Computed values

Q: What does PBEsol give for LaInGa (P63/mmc) (on the lattice of LaHgGa)?
A: The N(E) within ~0.2 eV of EF is 0.564 states/eV per atom.

Task: estimate the PBEsol result for RuAu4Cu3 (Pmmm).
Answer: average volume per atom 15 Å3/atom

Q: What does PBEsol give for SnGe5SeTe5 (Cm) (remark: doubtful)?
A: The direction-averaged hole mass mh (harmonic mean) is 0.133 m_e.

Task: estimate the SevenNet-l3i5 (machine-learned potential) result for PbZn4Se2Te3 (C2/m) (P = 1.5 GPa).
Answer: average volume per atom 25 Å3/atom

Q: What does MACE-MPA-0 (machine-learned potential) give for PdNiCuSn (Pmmm) (sheared by +3.6% between the [001] and [010] axes)?
A: The lowest zone-centre optic mode frequency (negative when imaginary) is 99.55 cm⁻¹.

Q: What does OFR2 give for C2Si3 (Imma)?
A: The N(E) within ~0.2 eV of EF is 0.190 states/eV per atom.

Q: What does PBEsol give for CsK2TlCl4 (P2/m) (+1.5% biaxial strain parallel to (010), zero out-of-plane strain)?
A: The direction-averaged hole mass mh (harmonic mean) is 1.865 m_e, the optical transition energy (median) is 8.573 eV, the E_strained − E_unstrained is 1.580 meV/atom and the mean in-plane stress σ∥ (positive = tensile) is 0.587 GPa.

Task: estimate the PBEsol result for AgAlGeO4 (I-4) (-1.2% biaxial strain in the (001) plane).
Answer: direction-averaged hole mass mh (harmonic mean) 2.939 m_e, E_strained − E_unstrained 1.141 meV/atom and mean in-plane stress σ∥ (positive = tensile) -0.949 GPa

Q: What does PBEsol give for anti-CdI2-type Ti2O (P-3m1) (+2.25% shear strain between [0001] and [1-100])?
A: The calculated band gap is 0.0 eV.

Q: What does r2SCAN give for La4Au3Ag (Pmm2) (remark: without LO-TO splitting)?
A: The top zone-centre optical mode is 120 cm⁻¹.

Task: estimate the TM result for HfVS4 (C2/m).
Answer: N(E) within ~0.2 eV of EF 0.388 states/eV per atom, near-EF spin polarization 91.72 % and maximum atom-resolved spin moment 1.096 Bohr magnetons

Q: What does LDA give for C10H8As3O6Ta (C2) (remark: doubtful: it includes the strain energy of another functional's geometry)?
A: The ΔEf is -0.3 eV/atom.

Task: estimate the HSE06 result for Mn3Se4 (Fd-3m) (same cell size and shape as Ni3Se4).
Answer: N(E) within ~0.4 eV of EF 0.039 states/eV per atom, near-EF spin polarization 44.40 % and maximum atom-resolved spin moment 4.114 Bohr magnetons

Q: What does PBEsol give for CrFeIr2 (Pmmm) (+3% equibiaxial strain in (001)) (remark: doubtful)?
A: The μ_orb of the most magnetic element is 0.093 Bohr magnetons, the E_strained − E_unstrained is 44.24 meV/atom and the mean in-plane stress σ∥ (positive = tensile) is 17.47 GPa.

Task: estimate the HSE06+D3(BJ) result for C4Cl3CoO4Ge (R3) (P = 1.5 GPa).
Answer: calculated band gap 4.6 eV

Q: What does HSE06 give for Fe3CoNi8 (Cmmm) (+1.5% biaxial strain parallel to (001), zero out-of-plane strain)?
A: The calculated band gap is 0.0 eV.